- Si3Ge (P-4m2) doped with tin to 1.9×10²⁰ cm⁻³ (1.56% of the germanium sites), ordered alloy, periodically repeated neutral dopants, lattice constants fixed at the undoped r2SCAN values, no SOC: r2SCAN meta-GGA (remark: the same calculation in HSE06 missed its lab check) calculated change in the gap between the host-like VBM and CBM on doping -0.008 eV
- Ge (Fd-3m) with Bi on 1.56% of the Ge sites (6.8×10²⁰ cm⁻³), periodic array of neutral dopants, at the undoped r2SCAN lattice, no spin-orbit coupling, conduction band edge taken at L: HSE06 on r²SCAN geometries (remark: this method missed its lab check; the band edge that is followed isn't the host's outermost in this method) calculated change in the gap between the host-like VBM and CBM on doping -0.059 eV
- P63mc ZnO containing 2.6×10²¹ cm⁻³ of Sr_Zn substitutional defects (6.25% of Zn sites), without spin-orbit coupling, periodic arrangement of neutral dopant atoms, undoped bulk r2SCAN cell dimensions: r2SCAN meta-GGA (remark: the same calculation in HSE06 missed its lab check) calculated change in the gap between the host-like VBM and CBM on doping 0.110 eV
- P63mc ZnO containing 1.2×10²¹ cm⁻³ of Mo_Zn substitutional defects (2.78% of Zn sites), ordered doping, neutral 3m-symmetry centers, lattice parameters constrained to undoped r2SCAN values, excluding spin-orbit coupling: TASK on r²SCAN geometries (remark: the same calculation in HSE06 missed its lab check; dopant states pin the Fermi level, so the carrier count is an estimate) calculated change in the gap between the host-like VBM and CBM on doping -0.090 eV
- monoclinic β-Ga2O3 (C2/m) with 1.67% of the Ga atoms replaced by Sc (6.3×10²⁰ cm⁻³), neutral dopants periodically arranged on sites with 6-fold oxygen coordination, undoped lattice constants from r2SCAN, SOC omitted: TASK on r²SCAN geometries (remark: the same calculation in HSE06 missed its lab check) calculated change in the gap between the host-like VBM and CBM on doping 0.065 eV
- ZnO (P63mc) with Hf on 6.25% of the Zn sites (2.6×10²¹ cm⁻³), periodic array of neutral dopants, at the undoped r2SCAN lattice, no spin-orbit coupling: r2SCAN meta-GGA (remark: the same calculation in HSE06 missed its lab check) calculated change in the gap between the host-like VBM and CBM on doping -0.204 eV
- beryllium-doped InP (F-43m) with a dopant concentration of 3.1×10²⁰ atoms/cm³ (1.56% of the indium replaced), ordered neutral dopants, r2SCAN+rVV10 lattice parameters of the pristine host, spin-orbit coupling neglected: r2SCAN meta-GGA (remark: the same calculation in HSE06 missed its lab check) calculated change in the gap between the host-like VBM and CBM on doping 0.004 eV
- 2H-WS2 (P63/mmc) with Ta on 4.17% of the W sites (7.7×10²⁰ cm⁻³), bulk layered crystal, periodic array of neutral dopants, at the undoped r2SCAN+rVV10 lattice, no spin-orbit coupling: r²SCAN on r²SCAN+rVV10 geometries (remark: the same calculation in HSE06 missed its lab check) calculated change in the gap between the host-like VBM and CBM on doping -0.045 eV
- heavily lanthanum-doped β-Ga2O3 (C2/m) with dopants occupying 8.33% of the gallium sites (3.2×10²¹ atoms/cm³), neutral dopants periodically arranged on sites with 6-fold oxygen coordination, undoped lattice constants from r2SCAN, SOC omitted: LAK on r²SCAN geometries (remark: the same calculation in HSE06 missed its lab check; other states lie between the host-like edges) calculated change in the gap between the host-like VBM and CBM on doping 0.396 eV
- GaAs (F-43m) with Ge on 6.25% of the As sites (1.4×10²¹ cm⁻³), periodic array of neutral dopants, at the undoped r2SCAN lattice, no spin-orbit coupling: HSE06 on r²SCAN geometries (remark: this method missed its lab check) calculated change in the gap between the host-like VBM and CBM on doping -0.076 eV
- heavily germanium-doped β-Ga2O3 (C2/m) with dopants occupying 8.33% of the gallium sites (3.2×10²¹ atoms/cm³), periodically repeated neutral dopants, site with 4 O neighbors and point symmetry m, r2SCAN lattice constants of the pristine host, no SOC: HSE06 on r²SCAN geometries (remark: this method missed its lab check; another form is close in energy, and other methods may prefer it) calculated change in the gap between the host-like VBM and CBM on doping -0.547 eV
- monoclinic β-Ga2O3 (C2/m) with 2.5% of the Ga atoms replaced by Al (9.5×10²⁰ cm⁻³), periodically repeated neutral dopants, site with 6 O neighbors and point symmetry m, r2SCAN lattice constants of the pristine host, no SOC: LAK on r²SCAN geometries (remark: the same calculation in HSE06 missed its lab check; another form is close in energy, and other methods may prefer it) calculated change in the gap between the host-like VBM and CBM on doping 0.012 eV
- crystalline germanium (Fd-3m) doped to 1.4×10²¹ cm⁻³ with substitutional antimony (3.12 atomic percent), periodic neutral impurities, r2SCAN lattice of the undoped host, spin-orbit coupling neglected, conduction band minimum taken at the L point: HSE06 on r²SCAN geometries (remark: this method missed its lab check; the band edge that is followed isn't the host's outermost in this method) calculated change in the gap between the host-like VBM and CBM on doping -0.002 eV
- P63mc ZnO containing 1.2×10²¹ cm⁻³ of Ge_Zn substitutional defects (2.78% of Zn sites), without spin-orbit coupling, periodic arrangement of neutral dopant atoms, undoped bulk r2SCAN cell dimensions: TASK on r²SCAN geometries (remark: the same calculation in HSE06 missed its lab check) calculated change in the gap between the host-like VBM and CBM on doping -0.266 eV
- heavily phosphorus-doped 3C-SiC (F-43m, doping concentration 1.8×10²¹ cm⁻³, 3.7% C-site substitution), without spin-orbit coupling, periodic arrangement of neutral dopant atoms, undoped bulk r2SCAN cell dimensions: LAK on r²SCAN geometries (remark: the same calculation in HSE06 missed its lab check) calculated change in the gap between the host-like VBM and CBM on doping -0.200 eV
- SiGe (F-43m) with 6.25% of the Si atoms replaced by Sb (1.5×10²¹ cm⁻³), ordered alloy, periodically repeated neutral dopants, lattice constants fixed at the undoped r2SCAN values, no SOC: TASK on r²SCAN geometries (remark: the same calculation in HSE06 missed its lab check) calculated change in the gap between the host-like VBM and CBM on doping -0.057 eV